| compound | space group | method | remark | result |
|---|---|---|---|---|
| Rb2Ca2BiAs | P4mm, #99 | r2SCAN + spin-orbit coupling | - | r2SCAN band gap with spin-orbit coupling 1.16 eV |
| KLuAgTe3 | P21/m, #11 | r2SCAN+rVV10 | - | electric field gradient V_zz at K -0.42 ×10²¹ V/m²; potassium electric field gradient (EFG) asymmetry parameter 0.53; magnitude of C_Q(K) 0.606 MHz; highest K NQR frequency 0.317 MHz; electric field gradient V_zz at Ag -3.49 ×10²¹ V/m²; silver electric field gradient (EFG) asymmetry parameter 0.04 |
| Sc4GeN3 | P63/mmc, #194 | DFT-r2SCAN | - | number of 3d electrons per scandium atom in filled states 1.6; occupied Sc 3d band center relative to the Fermi level -3.43 eV; number of 4s electrons per germanium atom in filled states 1.5; occupied Ge 4s band center relative to the Fermi level -8.46 eV; number of 4p electrons per germanium atom in filled states 3.0; occupied Ge 4p band center relative to the Fermi level -2.63 eV |
| TiCoIrIn | F-43m, #216 | DFT-r2SCAN | - | reflectance (λ = 450 nm) 57 %; reflectance (λ = 550 nm) 53 %; reflectance (λ = 633 nm) 47 %; reflectance (λ = 650 nm) 47 % |
| Pu2Ni4GaSi3 | P-4m2 | DFT-r2SCAN | - | number of 4s electrons per gallium atom in filled states 1.1; occupied Ga 4s band center relative to the Fermi level -6.85 eV; number of 4p electrons per gallium atom in filled states 2.2; occupied Ga 4p band center relative to the Fermi level -3.43 eV; number of 3p electrons per silicon atom in filled states 2.8; occupied Si 3p band center relative to the Fermi level -3.34 eV |
| Li3Nd2(BO3)3 | P21/c, #14 | DFT-r2SCAN | 4f levels left out | band gap pressure coefficient 24.2 meV/GPa; calculated bandgap volume deformation potential α_V -2.61 eV; calculated V(∂E_g^dir/∂V) -2.87 eV; modulus of hydrostatic compression 107 GPa |
| Hf2MnFeIr2Al2 | P-4m2, #115 | DFT-r2SCAN | - | closest Fe–Al contact distance 2.68 angstrom; closest Hf–Fe contact distance 2.68 angstrom; closest Hf–Ir contact distance 2.68 angstrom; closest Ir–Al contact distance 2.68 angstrom; closest Hf–Mn contact distance 2.75 angstrom |
| PdAg4 | C2/m, #12 | DFT-r2SCAN | - | ΔH_f -0.03 eV atom⁻¹ |